Simulation summary

When 1,2,4-triazole adsorbed on bare TiN(100) (coverage 0.86 per nm², intact) is calculated with rev-vdW-DF2, the shortest adsorbate–surface N–Ti distance is 2.25 Å.
When HfCp(NMe2)3 adsorbed on bare rutile TiO2(110) (coverage 0.87 per nm², intact) is calculated with r2SCAN+rVV10 (remark: at best metastable, as a reacted form is lower in r2SCAN+rVV10), the shortest adsorbate–surface N–Ti distance is 2.20 Å, the largest Δr(Hf–N) upon adsorption is 0.223 Å, the largest Δr(Hf–C) upon adsorption is -0.064 Å and the largest Δr(C–N) upon adsorption is 0.030 Å.